Calculated properties

With HSE06+D3, we obtain for tetragonal Be₂TeSe (I-42d) a calculated band gap of 2.82 eV.

With HSE06 hybrid DFT, we obtain for Sc3MoO6 (Ia-3) a calculated band gap of 3.08 eV.

With G0W0 with spin-orbit coupling, we obtain for orthorhombic Ba₂ZnAs₂ (Ibam) a calculated band gap of 1.32 eV.

With G0W0 with spin-orbit coupling, we obtain for orthorhombic SrCaSi (Pnma) a calculated band gap of 1.00 eV.